First-principles data

Compound  Case  Theory  Remark  Energy of the crystal that it was cut from relative to the bulk monoclinic (P21/c) phase [meV per cation]
substrate-free ZrO2 film 8 cation layers thick, cut parallel to the (100) plane of the tetragonal P42/nmc crystal  planes indexed using lattice constants 3.6, 3.6, 5.2 Å, surface oxygen replaced by NH, 1 on each face of the 37 Å² cell  r²SCAN on r²SCAN+rVV10 geometries  not checked against measurements  79.8
unsupported (111) nanosheet of 2 cation layers taken from the cubic P-43m polymorph of HfO2  adsorbate-free  PBEsol on r²SCAN+rVV10 geometries  not checked against measurements  155.8